formula  symmetry  theory  shear elastic modulus [GPa]  Young modulus [GPa]  Poisson's ratio ν  mass per unit volume [g/cm3]  bulk modulus −V(∂P/∂V) [GPa]  universal anisotropy  experiment
Mn2TiSnO6  R3  r2SCAN+U  84.8  221  0.30  5.50  183  0.07  -
V₅Si  Cmmm  r²SCAN  71.4  190  0.33  6.00  183  0.38  -
AlGa₄Pd₃La₂  P-4m2  r²SCAN  27.3  75.1  0.38  7.58  101  0.77  -
PtRhNiHf  Pmmm  r²SCAN  115  296  0.28  15.2  226  0.33  -
La3Au2Si4  C2/m  r²SCAN  57.0  143  0.25  7.45  93.1  0.15  -
NbF₄  I4/mmm  r2SCAN+rVV10  38.7  95.3  0.23  4.29  36.7  9.0  density 4.13 g/cm³ (powder, calculated from measured cell, X-ray diffraction)
Mn₆CaGe₆  P6/mmm  r²SCAN  89.2  215  0.21  7.01  123  0.08  -
gillespite II (FeBaSi₄O₁₀)  -  r2SCAN+U  32.9  82.7  0.26  3.41  54.8  1.3  FeBaSi4O10 (gillespite I (tetragonal), P4/ncc): bulk modulus 62 GPa (single crystal, isothermal, static compression); FeBaSi4O10 (gillespite, P4/ncc): density 3.4 g/cm³ (X-ray density)